DFT results

formula & space group & case & functional & remark & energy relative to the R$\bar{3}$m (form 1) phase [meV atom⁻¹] \\
\hline
hR6-CaSi$_{2}$ & - & started as R-3m (form 2) & PBEsol & - & -8.72 \\
trigonal PbBr$_{2}$ (lead bromide) & P$\bar{3}$m1 & - & rVV10 & - & -0.580 \\
C & Fd-3m & - & MACE-MPA-0 (machine-learned potential) & doubtful: it includes the strain energy of another functional's geometry & 123.5 \\